{"compound": "beta-Si3N4", "system": "complex formed by Hf on the Si site and the O interstitial, net spin 1 μB at charge -1 and 0 μB at charge -2, in a metastable form at charge -1", "method": "HISS", "remark": "one charge is never the lowest (negative U); from an extrapolated curve; such barriers missed their lab check, and real ones can be far lower", "hole capture barrier Eb (classical, CCD, initial charge state q = -2) [eV]": 0.62}
{"compound": "rutile TiO2", "space_group": "P42/mnm", "system": "W on Ti's site, charge 0, spin 1, about Cs symmetry, nucleus: Ti with 6 O at 1.99 to 2.06 Å, with the most spin", "method": "r2SCAN on HSE06 geometries", "remark": "hardly checked against measurements for such a metal; much of the isotropic part may be the PAW potential's error; the orbital term is left out, and may be large; in a test radical the isotropic part was over 25% off the all-electron value", "⁴⁷Ti isotropic hyperfine coupling constant [MHz]": 5.11}
{"compound": "Ru in fcc Ir (at the Σ7 (321)[-111] STGB)", "system": "substituting for Ir, 1.21 solute atoms per nm²", "method": "r2SCAN + Landauer transport", "remark": "this method missed its lab check on pure metals' clean boundaries; the solute hardly binds there; the solute's site lies off the boundary plane; may not be converged", "excess specific resistance relative to the clean boundary [fΩ m²]": 0.024, "specific resistance [fΩ m²]": 0.779, "average electron reflection coefficient [%]": 60.9, "G/A (Landauer) [×10¹⁵ S/m²]": 0.7824}
{"compound": "Al(CH3)2Cl adsorbate on the Al termination of Al3Ta(110) with an existing CH3 adlayer (8.6 CH3 nm⁻²)", "system": "1.4 nm² cell", "method": "optB88-vdW//rev-vdW-DF2", "remark": "the same calculation in rev-vdW-DF2 missed its lab check on clean surfaces; the layer has a lower arrangement that the search missed; it binds differently on the clean surface", "change in adsorbate binding energy from the clean surface (positive = weakened, negative = strengthened) [eV]": 0.78}
{"compound": "otherwise H-passivated diamond(001)-2×1", "system": "reaction F* + H* → HF(g) (recombinative desorption) at the two atoms of one dimer (C-F and C-H), 1.01 nm² cell", "method": "r2SCAN+rVV10", "remark": "this method missed its lab check on barriers", "barrier height [eV]": 3.43, "reverse barrier from the adsorbed products [eV]": 0.73}
{"compound": "pristine monoclinic HfO2(-111)", "system": "O atom (bonded to O and 2 Hf of the surface) of adsorbed atomic O, coverage 0.76 per nm²", "method": "PBEsol ΔSCF on r2SCAN+rVV10 geometries", "remark": "its lab check passed, but had no case like this; less sure, as electrons probably drifted into a level that the hole pulls down", "O 1s core-level binding energy (CLBE, from the surface's pre-adsorption vacuum level, aligned to one measured peak) [eV]": 537.83, "EB(O 1s) − EB(substrate O 1s) [eV]": 2.17}
{"compound": "hexagonal GaN", "system": "complex formed by B on the Ga site and the Be interstitial, charge +1, spin 1/2, about Cs symmetry, nucleus: Ga with 4 N at 1.94 to 2.04 Å, 3.29 Å from the atom with the most spin", "method": "DD-PBE0 on HSE06 geometries", "remark": "this charge is never the stable one", "⁶⁹Ga quadrupole coupling constant [MHz]": -14.1, "local spin population from Voronoi analysis [electrons]": 0.034}
{"compound": "hydrogen interstitial defect in a-In-Zn-O, In/Zn = 5/1", "system": "174-atom sample no. 7, Fermi level at the conduction band minimum, against ½H2", "method": "HSE06 (relaxed in HSE06)", "remark": "a learned potential made the glass; the activation energy is too high, to judge by measurements", "E_f + Em (lowest formation energy, long-range migration barrier), q = +1 [eV]": -0.34}
{"compound": "V2N", "space_group": "P-31m", "system": "Pt dissolved, rich limits set by the pure elements or spontaneous vacancies, ignoring other compounds", "method": "DFT-r2SCAN", "remark": "this method missed its lab check", "activation energy for V-vacancy-mediated diffusion at equilibrium under V-rich conditions, referenced to the most stable site [eV]": 4.90, "equilibrium activation energy for diffusion by the V vacancy mechanism, relative to its most stable site (N-rich limit) [eV]": 3.17}
{"compound": "short-circuited Pd/o-HfO2/Pd heterostructure (polar Pca2_1 phase, all layers (111)-oriented)", "system": "6 cation planes thick, fcc Pd strained to fit the film, abrupt single-domain model, polarization counted from cubic fluorite, at the interface that the polarization points away from", "method": "r2SCAN+rVV10", "remark": "not checked against measurements", "height of the first electrode layer above the film's outermost cations [Å]": 2.97, "rumpling of the electrode's first atomic plane [Å]": 0.16, "total Bader charge in the interface-side half of the electrode slab [e/nm²]": 0.65, "mean Bader charge q_Bader of the film's outermost O [e]": -1.23, "height of the film's outermost O atom relative to its last cation plane [Å]": 1.08}
{"compound": "V_O with added H near the a-HfO2/a-InGaZn4O7 interface", "system": "0.6 Å into the amorphous InGaZn4O7 from interface 1", "method": "DFT-r2SCAN", "remark": "one site in one model; the defect moves or rebonds away from this site; a lower state of another sort isn't counted; a lower structure may be missing; the passivant doesn't stay bonded at the defect; a nearby site is lower; includes a wider rearrangement of the stack; its depth differs with its charge; not checked against measurements", "energy change on passivation, atoms exchanged with H2 molecules, Fermi level at midgap of amorphous InGaZn4O7 (negative if exothermic) [eV]": -2.10}
{"compound": "Ni3Si", "space_group": "Pm-3m", "system": "interstitial C next to a vacancy of Ni", "method": "DFT-r2SCAN", "remark": "not checked against measurements", "relative formation energy of C (most stable site = 0) under extreme Ni-rich conditions, at which a native defect forms at no energy cost [eV]": 1.21, "relative formation energy of C (most stable site = 0) under extreme Si-rich conditions, at which a native defect forms at no energy cost [eV]": 0.68, "ΔEf relative to the most stable C site (midpoint chemical potentials) [eV]": 0.95}
{"compound": "Si", "space_group": "Fd-3m", "system": "interstitial Be at the perfect 60° dislocation, Burgers vector 1/2⟨110⟩, line along ⟨110⟩, glide plane (111), core structure: glide set, with a 5/7 ring and its core atoms paired along the line, one defect per 15.4 Å of line", "method": "dielectric-dependent r2SCAN hybrid on r2SCAN geometries", "remark": "the same calculation in r2SCAN missed its lab check", "dislocation binding energy with the Fermi level at the middle of the band gap, positive if attractive, defect charge +1 in the bulk and 0 at the dislocation core [eV]": 1.37}
{"compound": "SnO2 (P42/mnm) doped on the O site at an atomic ratio S/(S + O) = 1.04% (5.7×10²⁰ cm⁻³)", "system": "periodic array of neutral dopants, at the undoped r2SCAN lattice, site symmetry m, no spin-orbit coupling", "method": "DFT-r2SCAN", "remark": "the same calculation in HSE06 missed its lab check; another form is close in energy, and other methods may prefer it; other states lie between the host-like edges", "calculated doped-minus-undoped band gap difference using the host-like band edges [eV]": 0.104}
{"compound": "N diffusion along the coincidence interface of W(001) with TiN(001)", "system": "matched at 8:9 surface cells, rotated by 45°, TiN strained by -0.2% and -0.2%", "method": "DFT-PBEsol", "remark": "the same calculation in r2SCAN missed its lab check; an idealized interface; metastable, as the host can rebuild around the defect", "diffusion activation energy along [010], including any defect formation [eV]": 2.37, "diffusion activation energy along [-100], including any defect formation [eV]": 2.37, "activation energy in the easiest direction minus the bulk value [eV]": 1.61, "minimum Qgb plus segregation energy, relative to lattice diffusion [eV]": -1.65}
{"compound": "gas-phase dissociative ionization e⁻ + Ti(tBu)(OMe)3 → Ti(tBu)(OMe)2 + OCH3⁺ (rearranged) + 2 e⁻", "method": "PBE0-D3(BJ)//ωB97X-D3(BJ)", "remark": "not checked against measurements", "thermochemical threshold at 0 K [eV]": 11.65}
{"compound": "loss of one O atom from adsorbed CHCC(O)CHCHCC to the Rh(100) surface, leaving CHCCCHCHCC* and O*", "method": "r2SCAN+rVV10//rev-vdW-DF2", "remark": "the same calculation in rev-vdW-DF2 missed its lab check", "reaction barrier measured from the adsorbed reactant [eV]": 1.29}
{"compound": "O-vacancy defect in an a-Sn-Zn-O film composition of Sn:Zn = 1:2 (atomic)", "system": "mean over 7 sites with 1 Sn + 3 Zn around the O site, Fermi level at the conduction band minimum, against ½O2", "method": "DFT-HSE06", "remark": "a learned potential made the glass; not checked against measurements; some of its traps are shallow in r2SCAN, and may ionise in a larger cell", "formation energy of the defect in the 0 charge state [eV]": 3.25}
{"compound": "B in-diffusion at Co/Si-terminated CoSi(100)", "system": "1.3 B atoms/nm², from its most stable site up to 2.15 Å deep to that 2.15 to 4.3 Å deep", "method": "BEEF-vdW on rescaled rev-vdW-DF2 geometries", "remark": "not checked against measurements; a host atom moved far off its site; metastable, as a structure with a displaced host atom lies lower; the saddle leads to a state with a displaced host atom; not the effective barrier, as the route passes a lower minimum that would trap the atom", "energy of the saddle point relative to the starting site, without zero-point energy [eV]": 0.85}
{"compound": "isolated Ag adatom at the B-type step (triangular microfacet) on Pd(111)", "method": "RPBE", "remark": "the same calculation in r2SCAN+rVV10 missed its lab check on metal adatoms; the slab's magnetism may be an artefact", "E_ads(step foot) relative to the gas-phase atom (negative = exothermic) [eV]": -2.267}
{"compound": "alpha-quartz GeO2", "space_group": "P3_121", "system": "B_i diffusion, path: the lowest for long-range travel along one line, charge +3", "method": "DFT-r2SCAN", "remark": "depends on the cell's size; a rival form or path lies close; not checked against measurements", "lowest principal value of the migration dipole tensor, P_saddle − ⟨P_ground⟩ with the ground state averaged over its orientations (positive when it dilates the lattice) [eV]": -4.2, "second-largest eigenvalue of the migration dipole tensor P_sad − ⟨Pgs⟩, ground state averaged over its orientations, positive sign for dilation [eV]": 0.7, "largest principal value of the saddle-point elastic dipole tensor relative to the orientationally averaged ground-state dipole tensor (positive for lattice expansion) [eV]": 5.0}
{"compound": "reaction of ZrCl3I with HI to form ZrCl2I2 and HCl in the gas phase", "method": "ωB97X-D3(BJ)", "entropy of the singlet transition state relative to the separated reactants at 298 K and 1 bar [J/(mol K)]": -138.9, "ΔZPVE from the separated reactants to the singlet TS [kJ/mol]": -2.8}
{"compound": "an extra Bi atom in amorphous Ir45Ta55", "system": "relaxed from the largest voids, mean over sites", "method": "DFT-r2SCAN", "remark": "a learned potential made the glass", "q_Bader(Bi) at the lowest-barrier saddle point [e]": -0.16, "volume enclosed by the zero-flux surfaces around Bi at the lowest-barrier hop's saddle point [Å3]": 21.1, "on-site magnetic moment of bismuth at the saddle point of the lowest-activation-energy hop [μ_B]": 0, "distance between Bi and the closest neighboring atom at the saddle point of the lowest-barrier jump [Å]": 2.60}
{"compound": "Au", "space_group": "Fm-3m", "system": "substrate-free layer, 1.19 nm thick, parallel to the (111) plane, 5 atomic layers, with 6.8 O atoms/nm² adsorbed in an ordered layer on the top face", "method": "PBEsol on rescaled r2SCAN geometries", "remark": "this method missed its lab check on elements' work functions; partly reconstructed from the ideal cut", "(Φ_top + Φ_bottom)/2 [eV]": 5.64}
{"compound": "c-BAs", "system": "I on the As site", "method": "r2SCAN with HSE06 band edges", "most positive stable charge state [e]": 2, "lower limit of the stable charge states [e]": 0.00}
{"compound": "the aqueous cleavage of the B-O bond of [BF3-OH]⁻ by HF with H3O⁺", "system": "3 further explicit waters, etchant at 1 mol/L, its parts already together, direct path with no adduct", "method": "ωB97M-V/C-PCM//B3LYP-D4", "remark": "this method missed its lab check; the change with temperature is unreliable", "log10 of the per-bond transition state theory rate in s⁻¹ at 80 °C with 1 M preformed etchant complex": 1.8}
{"compound": "amorphous oxide of Ga and Zn in the atomic ratio 1:1", "system": "O atom (bonded to 3 Ga; 3.46 Å from the defect) at an O vacancy holding two H (charge +2; as one H on metal and a hydroxyl; the missing O was bonded to 2 Ga and 1 Zn; nearest metals Ga at 1.5 Å, Zn at 2.4 Å, Ga at 2.5 Å, Zn at 3.1 Å and Zn at 3.3 Å)", "method": "HSE06 on r2SCAN geometries", "remark": "such values missed their lab check; a learned potential made the glass", "electric quadrupole coupling constant C_Q of the O-17 nucleus [MHz]": 6.26}
{"compound": "single In atom on S-deficient freestanding monolayer 1T-SnS2, one S atom removed from the top surface", "method": "rev-vdW-DF2 on r2SCAN+rVV10 geometries", "remark": "the same calculation in r2SCAN+rVV10 missed its lab check", "relative energy of the deepest site (zero: adatom on pristine sheet) [eV]": -0.27}
{"compound": "4-atom Mn cluster on Ru(0001) covered by a full monolayer of H in fcc hollow sites", "system": "lowest form found, unreacted with the surface", "method": "RPBE", "remark": "the same calculation in r2SCAN+rVV10 missed its lab check; a larger cell may hold a lower, longer shape; rests on an intact structure that is metastable against reacting with the surface", "energy gain per atom on clustering of isolated adatoms (positive if clustering is favorable) [eV]": 0.38, "reaction energy for cluster(N) → cluster(N−1) + isolated adatom, all adsorbed [eV]": 0.52, "average binding energy per atom of the supported cluster, free-atom reference (positive = bound) [eV]": 2.42, "binding energy relative to separate adsorbed clusters of 2 and 2 atoms (positive if bound) [eV]": 0.93}
{"compound": "surface step Al(C2H5)2* + CuI* → Al(C2H5)2I* + Cu* on the Al/Cu-terminated (101) surface of θ-CuAl2", "method": "rev-vdW-DF2", "remark": "this method puts whole depositions too far uphill; a bond is so stretched that an adsorbate may be little more than its pieces", "reaction energy for separately adsorbed reactants and products [eV]": -0.19}
{"compound": "AlAs (F-43m) with Sn replacing 1.56% of the Al atoms (3.4×10²⁰ cm⁻³)", "system": "periodic array of neutral dopants, at the undoped r2SCAN lattice, no spin-orbit coupling", "method": "TASK on r2SCAN geometries", "remark": "not checked against measurements; dopant states pin the Fermi level, so the carrier count is an estimate", "magnetic moment per impurity atom [μ_B]": 0.71, "magnetisation projected onto the Sn atom [μ_B]": 0.11, "spin magnetic moment on the atoms coordinating Sn [μ_B]": 0.18}
{"compound": "HfSi2", "space_group": "Cmcm", "system": "substrate-free layer, 3.16 nm thick, parallel to the (010) plane, 21 atomic layers, both faces Si-terminated and cut 2.10 Å above the next Hf layer", "method": "PBEsol on rescaled r2SCAN geometries", "remark": "not checked against measurements", "formation energy per atom relative to the bulk compound at 0 K (chemical potential of excess atoms taken from silicon in the diamond structure) [eV atom⁻¹]": 0.111, "surface energy per nominal area at 0 K (excess atoms referenced to diamond-cubic Si) [J/m2]": 1.75}